Computed values

formula	case	functional	shortest bond length from Zr to the ligand's carboxyl O [Å]	longest bond length from Zr to the ligand's carboxyl O [Å]	bond length from Zr to hydroxide [Å]	shortest bond length from Zr to water [Å]	longest bond length from Zr to water [Å]
aqueous [Zr(C3H3O4)(OH)(H2O)4]²⁺	pentagonal bipyramidal, singlet, ligand bound by 2 carboxyl O, protonated at carboxyl O; ligand, in any protonation state: malonate	B3LYP-D4/C-PCM with no outer waters	2.094	2.229	1.904	2.249	2.289